With r2SCAN meta-GGA, we obtain for Ta5VPdAu [Pm] (2 + 2 superlattice) an average nearest-neighbor distance around Au (CN = 12) of 2.885 Å and an average nearest-neighbor distance around Pd (CN = 12) of 2.868 Å. With r2SCAN meta-GGA, we obtain for AgAu [No. 51] (superlattice period 3 + 3) an average nearest-neighbor distance around Au (CN = 12) of 2.917 Å. Calculations on VPdAu [No. 47] (superlattice period 1 + 1) with GGA-PBEsol yield an average nearest-neighbor distance around Au (CN = 12) of 2.754 Å. Calculations on Ru2NiPt8Au [Pmm2] (1 + 1 superlattice) with GGA-PBEsol yield an average nearest-neighbor distance around Au (CN = 12) of 2.807 Å. Calculations on AgAuCu4 [No. 12] (superlattice period 2 + 2) with r2SCAN meta-GGA yield an average nearest-neighbor distance around Au (CN = 12) of 2.694 Å and an average nearest-neighbor distance around Ag (CN = 12) of 2.694 Å.